DFT results

According to r2SCAN molecular dynamics, the recoil ejection of MoF from the surface of initially bare Mo(100), then modified (added F: 1.3 per nm²) (kick along the outward normal to the group MoF as a whole with ligands that it shared with its neighbours, which has 9 Mo-Mo and 1 F-Mo bonds to the surface and whose Mo lies 1.69 Å below the highest atom, 0.79 nm² cell at 0 K, one trajectory after a recoil of 7.926 eV) has a greatest force pulling the MoF back of 3.94 eV/Å, a rise of the MoF at the greatest force of 0.63 Å, an angle of its flight from the normal (as the MoF comes clear) of 39 degrees, a kinetic energy of its lateral motion (as the MoF comes clear) of 0.20 eV, a kinetic energy of its rotation and vibration (as the MoF comes clear) of 0.20 eV and a kinetic energy of the slab (as the MoF comes clear) of 0.36 eV.